First-principles data

[r2SCAN] hexagonal Na₃Li₂Fe₃Zr₄O₁₅ in #189: ΔH_f = -2.65 eV/atom
[r2SCAN] hexagonal LaSc₂N₃ in #194: ΔH_f = -1.65 eV/atom
[r2SCAN] tetragonal FeIr in #123, NSP calculation: ΔH_f = 0.30 eV/atom
[r2SCAN+rVV10] tetragonal Bi₃O₂S₂F in #107: ΔH_f = -1.23 eV/atom
[r2SCAN] monoclinic Ba₂Mg₃O₅ in #12: ΔH_f = -2.81 eV/atom
[r2SCAN+rVV10] MnCu4C2S2 in P-1: ΔH_f = -0.25 eV/atom
[r2SCAN] rhombohedral ZnAl₃O₅ in #166: ΔH_f = -2.87 eV/atom
[r2SCAN+U] orthorhombic LiSr₆Cu₂O₉ in #71: ΔH_f = -2.43 eV/atom
[PBEsol] rhombohedral Sr₇LaGe₂V₆O₂₄ in #166: ΔH_f = -2.74 eV/atom
[HSE06+D3] monoclinic C₂H₄As₄O₄ in #11: ΔH_f = -0.50 eV/atom
[r2SCAN+rVV10] NbCo3P2 in Pmn21: ΔH_f = -0.67 eV/atom
[PBEsol] V3CS2 in R-3m: ΔH_f = -0.91 eV/atom
[r2SCAN] monoclinic Au₂IrO₃ in #12: ΔH_f = -0.25 eV/atom
[r2SCAN+rVV10] monoclinic TaPtTe₃ in #11: ΔH_f = -0.39 eV/atom
[r2SCAN+rVV10] InAl3O6 in C2/c: ΔH_f = -2.96 eV/atom
[r2SCAN+U] rhombohedral CoAlO₃ in #148: ΔH_f = -2.26 eV/atom
[r2SCAN+U] trigonal Y₂CuFeO₅ in #157: ΔH_f = -2.76 eV/atom
[r2SCAN] Rb7NaGe6Si2 in Pa-3: ΔH_f = -0.25 eV/atom
[r2SCAN] monoclinic SrTiNb₂N₅ in #14: ΔH_f = -1.38 eV/atom
[r2SCAN] rhombohedral Ti₃Mo in #166: ΔH_f = -0.01 eV/atom
[r2SCAN] tetragonal CuMg₂InSe₄ in #121: ΔH_f = -1.00 eV/atom
[r2SCAN] rhombohedral GaCrMoTe₄ in #160: ΔH_f = -0.32 eV/atom
[r2SCAN] trigonal TaNb₂C₂ in #164, NSP calculation: ΔH_f = -0.59 eV/atom
[r2SCAN+rVV10] monoclinic AgAuRu₂Se₅ in #7: ΔH_f = -0.34 eV/atom
[r2SCAN] hexagonal YAu₃O₃ in #194: ΔH_f = -1.19 eV/atom
[r2SCAN] orthorhombic V₂CrNi in #40: ΔH_f = -0.07 eV/atom
[r2SCAN+U] orthorhombic YMoO₃ in #62: ΔH_f = -2.96 eV/atom
[r2SCAN] HfGe2N4 in P-3m1: ΔH_f = -0.67 eV/atom
[r2SCAN] triclinic Ba₂Ti₂Te₅ in #2: ΔH_f = -1.38 eV/atom
[r2SCAN] orthorhombic Cu₄HfO₄ in #71: ΔH_f = -1.49 eV/atom
[r2SCAN+rVV10] monoclinic La₂FeRhTe₆ in #14: ΔH_f = -1.03 eV/atom
[r2SCAN] TlAgS2 in I-4m2: ΔH_f = -0.17 eV/atom